Simulation summary

r2SCAN predicts that zinc tin antimonide (R3m, #160) has a volume of 31 Å³/atom.

r2SCAN predicts that AlInSi2O7 (C2) (remark: without LO-TO splitting) has a top optical phonon of 1093 cm-1.

r2SCAN gives Y2NBi (P4/nmm, #129) (+1% biaxial strain in the (110) plane) a volume of 24 Å³/atom.

LDA gives Ba2CdWO6 (I4/m, #87) a mean electron mass of 1.91 m_e.

HSE06 predicts that magnesium indium selenide (P-42m, #111) has a lattice constant a of 5.821 Å, a lattice constant c of 5.962 Å, a density of 4.685 g/cm³ and a mean distance to the nearest neighbour of 2.593 Å.

HSE06 predicts that TaTi3C2Si2 (Pmm2) has a volume of 14 Å³/atom.

HISS gives cadmium gallium oxide (Imma, #74) a bulk modulus of 202 GPa.

PBEsol predicts that Cu2InGaSeS3 (Cm) has a bulk modulus of 78 GPa.

rev-vdW-DF2 gives Y2HfN3 (P-3m1, #164) a computed band gap of 0.0 eV.

LDA predicts that NaSrHgBi (F-43m) has a computed smallest direct gap of 0.316 eV.

HSE06 predicts that La3Ge (Pm-3m, #221) (on the lattice of La3Sn) has a computed band gap of 0.0 eV.

PET-OMAD-S (machine-learned potential) predicts that SnPbGe2 (P-4m2, #115) has an elastic constant C44 of 22.16 GPa, a Poisson's ratio (Hill average) of 0.325, a longitudinal speed of sound in a polycrystal of 3.200 km/s, a transverse speed of sound in a polycrystal of 1.628 km/s and an elastic Debye temperature of 174.7 K.